CHCHCCHCHCHO adsorbed on the Rh(100) surface by rev-vdW-DF2 -> shortest C–Rh bond length between adsorbate and surface 2.02 Å, shortest H–Rh bond length between adsorbate and surface 1.84 Å, shortest O–Rh bond length between adsorbate and surface 2.14 Å, longest intra-adsorbate C-C bond length 1.45 Å, intra-adsorbate C–H bond length 1.17 Å, intra-adsorbate C–O bond length 1.34 Å